Computed values

Within HSE06 on r2SCAN geometries, an O atom (of a hydroxyl; neighbours Ga at 1.96 Å (which has 5 O), In at 2.17 Å (6 O), In at 2.64 Å (7 O); H at 1.000 Å; 1.0 Å from the defect) at an O vacancy holding two H (charge +2; as one H on metal and a hydroxyl; the missing O was bonded to 1 In and 2 Ga; nearest metals Ga at 1.9 Å, In at 2.2 Å, Ga at 2.5 Å, Ga at 2.8 Å and Ga at 3.6 Å) in amorphous oxide of In and Ga in the atomic ratio 1:2 (remark: such values missed their lab check; a learned potential made the glass) is found to have a ¹⁷O QCC (C_Q) of 4.87 MHz and a quadrupolar asymmetry parameter η_Q of 0.64. An O atom (bonded to 3 Ga; 3.06 Å from the defect) at an O vacancy with one H 2.4 Å away (charge -1; as H on metal; the missing O was bonded to 2 Ga and 1 Zn; the metals nearest to the vacant site are Ga at 1.5 Å, Zn at 1.7 Å, Ga at 2.1 Å, Ga at 2.6 Å and Ga at 2.9 Å) in amorphous oxide of Ga and Zn in the atomic ratio 5:1 was studied in LAK on r2SCAN geometries (remark: such values missed their lab check; a learned potential made the glass; metals trap two of the electrons), where its ¹⁷O QCC (C_Q) equals 5.26 MHz. An O atom (bonded to 4 In; 3.02 Å from the defect) at interstitial H (charge -1; as a hydroxyl; nearest metals In at 2.3 Å, In at 2.7 Å, In at 2.7 Å, In at 2.8 Å and In at 3.1 Å) in amorphous In2O3 was studied in LAK on r2SCAN geometries (remark: such values missed their lab check; a learned potential made the glass; it may ionize in a larger cell; metals trap two of the electrons, and in HSE06 such forms are almost never as stable as charge +1; includes a lasting rearrangement of the glass), where its ¹⁷O QCC (C_Q) equals 1.88 MHz. An O atom (bonded to 2 In and 2 Zn; 2.54 Å from the defect) at two interstitial H from a split H2 (charge 0; as one H on metal and a hydroxyl; the metals nearest to either H are Zn at 1.7 Å, Zn at 1.8 Å, Zn at 2.2 Å, In at 2.6 Å and In at 2.8 Å) in amorphous In-Ga-Zn-O (In:Ga:Zn = 2:1:3) was studied in r2SCAN meta-GGA (remark: such values missed their lab check; a learned potential made the glass), where its ¹⁷O QCC (C_Q) equals 1.91 MHz and its quadrupolar asymmetry parameter η_Q equals 0.64. An O atom (bonded to 1 In and 2 Ga; 2.48 Å from the defect) at an O vacancy (charge +2; the missing O was bonded to 2 In, 1 Ga and 1 Zn; nearest metals In at 2.0 Å, Zn at 2.0 Å, In at 2.4 Å, Ga at 2.6 Å and Ga at 3.6 Å) in amorphous In-Ga-Zn-O (In:Ga:Zn = 2:3:1) was studied in HSE06 on r2SCAN geometries (remark: such values missed their lab check; a learned potential made the glass), where its ¹⁷O QCC (C_Q) equals 5.66 MHz. Within LAK on r2SCAN geometries, an O atom (bonded to 3 In and 1 Ga at 1.85 to 2.38 Å) in amorphous In-Ga-Zn-O (In:Ga:Zn = 10:1:1) (defect-free, quenched sample 5) (remark: such values missed their lab check; a learned potential made the glass) is found to have a ¹⁷O QCC (C_Q) of -3.55 MHz. An O atom (neighbours Zn at 1.88 Å (which has 4 O), Ga at 1.88 Å (4 O), Ga at 1.90 Å (5 O); 2.03 Å from the defect) at an O vacancy (charge +2; the missing O was bonded to 1 In, 2 Ga and 1 Zn; nearest metals Ga at 1.9 Å, Zn at 2.2 Å, In at 2.3 Å, Ga at 2.4 Å and Ga at 3.5 Å) in amorphous In-Ga-Zn-O (In:Ga:Zn = 1:4:1) was studied in HSE06 on r2SCAN geometries (remark: such values missed their lab check; a learned potential made the glass; includes a lasting rearrangement of the glass), where its ¹⁷O QCC (C_Q) equals 6.47 MHz and its quadrupolar asymmetry parameter η_Q equals 0.37. An O atom (bonded to 1 Ga and 3 Zn; 2.99 Å from the defect) at an O vacancy holding two H (charge +2; as one H on metal and a hydroxyl; the missing O was bonded to 1 Ga and 3 Zn; nearest metals Zn at 1.7 Å, Zn at 2.0 Å, Zn at 2.9 Å, Ga at 3.0 Å and Zn at 3.1 Å) in amorphous Ga-Zn oxide (Ga:Zn = 1:2) was studied in HSE06 on r2SCAN geometries (remark: such values missed their lab check; a learned potential made the glass; includes a lasting rearrangement of the glass; the sign means little, as η is near 1), where its ¹⁷O QCC (C_Q) equals -3.64 MHz. Within LAK on r2SCAN geometries, an O atom (bonded to 3 In and 1 Ga at 1.94 to 2.34 Å) in amorphous oxide of In and Ga in the atomic ratio 3:1 (defect-free, quenched sample 8) (remark: such values missed their lab check; a learned potential made the glass) is found to have a ¹⁷O QCC (C_Q) of 2.63 MHz. Within r2SCAN meta-GGA, an O atom (neighbours Zn at 1.89 Å (which has 4 O), Zn at 1.94 Å (3 O), In at 2.08 Å (5 O); 2.73 Å from the defect) at an O vacancy with one H 3.0 Å away (charge -1; as H on metal; the missing O was bonded to 1 In and 3 Zn; the metals nearest to the vacant site are Zn at 1.4 Å, Zn at 1.5 Å, In at 2.1 Å, Zn at 2.5 Å and Zn at 3.2 Å) in amorphous oxide of In and Zn in the atomic ratio 1:3 (remark: such values missed their lab check; a learned potential made the glass; it may ionize in a larger cell; metals trap two of the electrons, and in HSE06 such forms are almost never as stable as charge +1) is found to have a ¹⁷O QCC (C_Q) of 4.50 MHz and a quadrupolar asymmetry parameter η_Q of 0.51. Within LAK on r2SCAN geometries, an O atom (bonded to 2 Ga and 2 Zn; 3.07 Å from the defect) at an O vacancy (charge +2; the missing O was bonded to 2 Ga and 2 Zn; nearest metals Ga at 2.2 Å, Zn at 2.4 Å, Ga at 2.4 Å, Zn at 2.7 Å and Zn at 2.8 Å) in amorphous Ga-Zn oxide (Ga:Zn = 2:1) (remark: such values missed their lab check; a learned potential made the glass) is found to have a ¹⁷O QCC (C_Q) of -1.63 MHz. An O atom (bonded to 3 In; 3.48 Å from the defect) at interstitial H (charge +1; as a hydroxyl; nearest metals In at 2.5 Å, In at 2.6 Å, In at 2.7 Å, In at 2.8 Å and Zn at 2.9 Å) in amorphous oxide of In and Zn in the atomic ratio 5:1 was studied in HSE06 on r2SCAN geometries (remark: such values missed their lab check; a learned potential made the glass), where its ¹⁷O QCC (C_Q) equals 5.61 MHz. An O atom (bonded to 1 In and 2 Ga; to 2 In and 2 Ga without the defect; 2.98 Å from the defect) at interstitial H (charge -1; as a hydroxyl; nearest metals In at 2.8 Å, In at 2.9 Å, Ga at 2.9 Å, In at 3.0 Å and In at 3.1 Å) in amorphous oxide of In and Ga in the atomic ratio 2:1 was studied in HSE06 on r2SCAN geometries (remark: such values missed their lab check; a learned potential made the glass; metals trap two of the electrons, and in HSE06 such forms are almost never as stable as charge +1; includes a lasting rearrangement of the glass; the sign means little, as η is near 1), where its ¹⁷O QCC (C_Q) equals -4.29 MHz. An O atom (of a hydroxyl; neighbours In at 2.28 Å (which has 6 O), In at 2.36 Å (6 O), In at 2.53 Å (4 O); H at 0.995 Å; 0.99 Å from the defect) at interstitial H (charge -1; as a hydroxyl; nearest metals In at 2.4 Å, In at 2.7 Å, In at 2.7 Å, In at 2.8 Å and Zn at 2.8 Å) in amorphous oxide of In and Zn in the atomic ratio 2:1 was studied in HSE06 on r2SCAN geometries (remark: such values missed their lab check; a learned potential made the glass; the structure isn't a minimum in HSE06; it may ionize in a larger cell; metals trap two of the electrons, and in HSE06 such forms are almost never as stable as charge +1), where its ¹⁷O QCC (C_Q) equals -4.79 MHz and its quadrupolar asymmetry parameter η_Q equals 0.45. An O atom (bonded to 3 Ga; 3.17 Å from the defect) at interstitial H (charge +1; as a hydroxyl; nearest metals Ga at 2.3 Å, Ga at 2.6 Å, Ga at 2.8 Å, Ga at 2.8 Å and Ga at 2.8 Å) in amorphous oxide of In and Ga in the atomic ratio 1:5 was studied in LAK on r2SCAN geometries (remark: such values missed their lab check; a learned potential made the glass), where its ¹⁷O QCC (C_Q) equals 5.24 MHz. Within r2SCAN meta-GGA, an O atom (bonded to 1 In, 1 Ga and 1 Zn; 3.44 Å from the defect) at an O vacancy holding one H (charge -1; as H on metal; the missing O was bonded to 2 In, 1 Ga and 1 Zn; nearest metals Ga at 2.1 Å, In at 2.1 Å, Zn at 2.5 Å, In at 2.5 Å and In at 3.6 Å) in amorphous In-Ga-Zn-O (In:Ga:Zn = 3:2:1) (remark: such values missed their lab check; a learned potential made the glass; metals trap two of the electrons, and in HSE06 such forms are almost never as stable as charge +1; includes a lasting rearrangement of the glass) is found to have a ¹⁷O QCC (C_Q) of 5.35 MHz and a quadrupolar asymmetry parameter η_Q of 0.40. An O atom (bonded to 2 In and 2 Zn; 3.19 Å from the defect) at interstitial H (charge -1; as H on metal; nearest metals In at 1.9 Å, In at 2.0 Å, Zn at 2.8 Å, In at 2.9 Å and Zn at 3.1 Å) in amorphous In-Zn oxide (In:Zn = 1:2) was studied in LAK on r2SCAN geometries (remark: such values missed their lab check; a learned potential made the glass; usually not the lowest form at this charge), where its ¹⁷O QCC (C_Q) equals 4.55 MHz. An O atom (bonded to 1 In, 2 Ga and 1 Zn; to 1 In, 1 Ga and 1 Zn without the defect; 2.60 Å from the defect) at interstitial H (charge -1; as H on metal; nearest metals Ga at 1.6 Å, Ga at 1.8 Å, Ga at 2.8 Å, In at 3.0 Å and Ga at 3.2 Å) in amorphous In-Ga-Zn-O (In:Ga:Zn = 1:2:1) was studied in r2SCAN meta-GGA (remark: such values missed their lab check; a learned potential made the glass; usually not the lowest form at this charge), where its ¹⁷O QCC (C_Q) equals 1.10 MHz and its quadrupolar asymmetry parameter η_Q equals 0.37. Within HSE06 on r2SCAN geometries, an O atom (bonded to 2 In and 1 Ga; 3.80 Å from the defect) at an O vacancy holding one H (charge -1; as H on metal; the missing O was bonded to 1 In and 3 Zn; nearest metals Zn at 1.7 Å, Zn at 1.9 Å, In at 2.0 Å, Zn at 2.1 Å and Zn at 3.3 Å) in amorphous In-Ga-Zn oxide (In:Ga:Zn = 3:1:2) (remark: such values missed their lab check; a learned potential made the glass; it may ionize in a larger cell; metals trap two of the electrons, and in HSE06 such forms are almost never as stable as charge +1) is found to have a ¹⁷O QCC (C_Q) of 4.99 MHz. An O atom (bonded to 2 In and 1 Zn; 2.63 Å from the defect) at an O vacancy holding one H (charge +1; as H on metal; the missing O was bonded to 3 In and 1 Zn; nearest metals In at 1.8 Å, Zn at 2.0 Å, In at 2.2 Å, Ga at 3.5 Å and Zn at 3.7 Å) in amorphous In-Ga-Zn oxide (In:Ga:Zn = 2:1:2) was studied in HSE06 on r2SCAN geometries (remark: such values missed their lab check; a learned potential made the glass; includes a lasting rearrangement of the glass), where its ¹⁷O QCC (C_Q) equals 5.81 MHz. Within LAK on r2SCAN geometries, an O atom (bonded to 1 In, 1 Ga and 2 Zn; 3.88 Å from the defect) at an O vacancy (charge +2; the missing O was bonded to 2 Ga and 1 Zn; nearest metals Ga at 1.8 Å, Zn at 1.9 Å, Ga at 2.7 Å, In at 3.1 Å and Zn at 3.1 Å) in amorphous In-Ga-Zn oxide (In:Ga:Zn = 1:3:6) (remark: such values missed their lab check; a learned potential made the glass) is found to have a ¹⁷O QCC (C_Q) of 1.28 MHz. An O atom (bonded to 2 In and 2 Ga; 2.72 Å from the defect) at an O vacancy holding two H (charge +2; as one H on metal and a hydroxyl; the missing O was bonded to 3 Ga; nearest metals Ga at 1.9 Å, Ga at 2.0 Å, Ga at 2.4 Å, In at 3.3 Å and Ga at 3.3 Å) in amorphous In-Ga oxide (In:Ga = 1:1) was studied in LAK on r2SCAN geometries (remark: such values missed their lab check; a learned potential made the glass), where its ¹⁷O QCC (C_Q) equals 3.61 MHz. An O atom (bonded to 3 Ga at 1.81 to 2.05 Å) (the lower in coupling of 2 such) in amorphous-phase Ga2O3 (defect-free, quenched sample 8) was studied in LAK on r2SCAN geometries (remark: such values missed their lab check; a learned potential made the glass), where its ¹⁷O QCC (C_Q) equals 4.62 MHz. Within r2SCAN meta-GGA, an O atom (bonded to 1 In, 1 Ga and 2 Zn; 3.03 Å from the defect) at interstitial H (charge -1; as a hydroxyl; nearest metals Zn at 2.3 Å, Zn at 2.4 Å, In at 2.5 Å, Zn at 2.7 Å and Ga at 2.8 Å) in amorphous In-Ga-Zn-O (In:Ga:Zn = 5:1:3) (remark: such values missed their lab check; a learned potential made the glass; the structure isn't a minimum in HSE06; it may ionize in a larger cell; metals trap two of the electrons, and in HSE06 such forms are almost never as stable as charge +1; includes a lasting rearrangement of the glass) is found to have a ¹⁷O QCC (C_Q) of -2.40 MHz and a quadrupolar asymmetry parameter η_Q of 0.58.